With HSE06+D3, we obtain for MoSe$_2$ (molybdenum selenide) (R3m) a magnetic moment of 0.00 μ_B/atom.
With DFT-r2SCAN, we obtain for BiCu3Al4O12 (Im-3) a magnetic moment of 0.00 μ_B/atom.
With DFT-r2SCAN, we obtain for GeO$_4$Si (P3$_1$21) a magnetic moment of 0.00 μ_B/atom.
Calculations on Cu$_{16}$S$_5$Se$_3$ (P2) with DFT-r2SCAN yield a magnetic moment of 0.00 μ_B/atom.
With DFT-r2SCAN, we obtain for Rb$_2$CaMgF$_6$ (rubidium calcium magnesium fluoride) (P4/mbm) a magnetic moment of 0.00 μ_B/atom.
With DFT-HSE06, we obtain for LaYO3 (C2) a magnetic moment of 0.00 μ_B/atom.
With DFT-r2SCAN, we obtain for V (Im-3m) a magnetic moment of 0.00 μ_B/atom.
With DFT-r2SCAN, we obtain for GaZrF$_7$ (gallium zirconium fluoride) (Pnma) a magnetic moment of 0.00 μ_B/atom.
Calculations on As$_2$Cu$_3$K$_3$S$_6$ (P-1) with DFT-HSE06 yield a magnetic moment of 0.00 μ_B/atom.
Calculations on LuScTi4Ni8Pd10 (P4/mmm) with DFT-r2SCAN yield a magnetic moment of 0.00 μ_B/atom.
Calculations on In2AlN3 (Cmc21) with DFT-r2SCAN yield a magnetic moment of 0.00 μ_B/atom.
Calculations on Ba$_{12}$MoSn$_4$P$_{11}$ (barium molybdenum tin phosphide) (P1) with r2SCANh (remark: the magnetic order is undecided) yield a magnetic moment of 0.11 μ_B/atom.
With DFT-r2SCAN, we obtain for the Nb-Ni-Al compound NbNi$_6$Al (Pm-3m) a magnetic moment of 0.00 μ_B/atom.
Calculations on Al$_2$P$_4$SiZn (I-42m) with DFT-r2SCAN yield a magnetic moment of 0.00 μ_B/atom.
Calculations on BiAuS$_2$ (bismuth gold sulfide) (Pnma) with HSE06+D3 yield a magnetic moment of 0.00 μ_B/atom.
With DFT-r2SCAN, we obtain for the V-Pt-Ag compound VPt$_4$Ag$_3$ (R-3m) a magnetic moment of 0.00 μ_B/atom.